Simulation summary

With DFT-r2SCAN, we obtain for host-atom diffusion along the Σ9 (114)[1-10] symmetric tilt CSL boundary in Al (fcc) (remark: this method missed its lab check) a formation energy of the Al vacancy of 0.55 eV and a formation energy of the Al self-interstitial of 0.61 eV.